{"formula": "rhombohedral KLi2As", "sg": "No. 160", "xc": "PET-OMat-S (machine-learned potential)", "V/N [Å3/atom]": 25.9}
{"formula": "Ti2AlSb3", "sg": "P-4m2", "xc": "r2SCAN", "V/N [Å3/atom]": 20.4}